| compound | space group | theory | enthalpy of formation [eV/atom] |
|---|---|---|---|
| Cu$_3$SCl | Pm-3m | r2SCAN | -0.17 |
| Pb$_2$Cu$_2$OF$_6$ | P1 | r2SCAN | -1.88 |
| YAlTeO$_6$ | P312 | r2SCAN | -2.60 |
| Cs$_4$Pt$_2$O | C2/m | r2SCAN+rVV10 | -0.42 |
| Cs$_2$ZrO$_3$ | Cmcm | r2SCAN+rVV10 | -2.73 |
| Sr$_4$Ta$_2$O$_9$ | P-3m1 | PBE | -2.94 |
| Rb$_2$BiTaO$_6$ | Fm-3m | r2SCAN | -2.01 |
| Fr2CdSnPo4 | I-42m, tetragonal | r2SCAN+rVV10 | -0.62 |